Simulation summary

We ran r2SCAN+rVV10 on a (110) slab of Cu2PtGa in P4/mmm, no. 123 and found that its work function Φ is 5.0 eV.